cyclic adsorbate cyclo[C(CH3)(O)CHCCCH] on a Rh(100) slab / rev-vdW-DF2 (remark: this method missed its lab check) / energy of formation from CH4(g), H2O(g) and H2(g): 6.16 eV
amorphous SiO2 with 4.1 OH per nm², band of the umbrella of CH3 bonded to Si (2 modes per cell) at the reacting site after the step O-H* + SiMe3(OMe) → O-SiMe2(OMe)* + CH4, 1.5 nm² cell / PBEsol (remark: not checked against measurements; one small patch, and a learned potential made the glass; the product may have lower forms; rough, from few k-points) / IR intensity per cell summed over both in-plane directions: 65 km/mol
Ru(0001) with a quarter monolayer of atomic oxygen adsorbed at hcp hollows in a (2×2) arrangement, Si atom (bonded to 2 H and 2 N) of intact adsorbed SiH2(NHtBu)2, 0.57 nm⁻² coverage / r2SCAN ΔSCF on r2SCAN+rVV10 geometries (remark: its lab check passed, but had no case like this; at best metastable, as a reacted form is lower) / binding energy of the Si 2p3/2 photoemission line (zero at the Fermi level, calibrated using one measured line): 100.76 eV
(0001) surface of β-Si3N4 bearing 6.0 NH2 and 6.0 NH per square nanometer, band of the antisymmetric N-H stretch of NH2 bonded to Hf (2 modes per cell) at the reacting site after the step N-Hf(NH2)(NMe2)2* + NH3 → N-Hf(NH2)2(NMe2)* + HNMe2 (earlier: Hf(NMe2)4 binds at N-H and loses NMe2 as HNMe2, then NH3 replaces the grafted group's NMe2 with NH2, releasing HNMe2), in-plane cell area of 1.5 nm² / r2SCAN+rVV10 (remark: such values missed their lab check in r2SCAN+rVV10; the product may have lower forms) / harmonic vibrational frequency (intensity-weighted average): 3585 cm⁻¹ / anharmonic vibrational frequency in the Morse approximation: 3427 cm⁻¹ / harmonic wavenumber ν̃ of the deuterated analogue (D instead of H): 2640 cm⁻¹